DFT (r2SCAN) run on amorphous InGaZnO₄ quenched at 3 K/ps, Zn atom (neighbours O at 1.84, 1.88 and 2.01 Å; nearest metal Ga at 3.13 Å; 2.01 Å from the defect) at an O vacancy (charge +1; the missing O was bonded to 1 In, 1 Ga and 1 Zn; nearest metals In at 2.0 Å, Zn at 2.0 Å, Ga at 2.6 Å, Ga at 3.2 Å and In at 3.8 Å) (remark: a learned potential made the glass; it may ionize in a larger cell; this form is never the stable one in HSE06) finished: s-like net spin within the atom's PAW radius = 0.009 electrons, p-projected spin density integrated over the atomic PAW sphere = 0.011 electrons, d-orbital spin population in the atom's PAW sphere = 0.006 electrons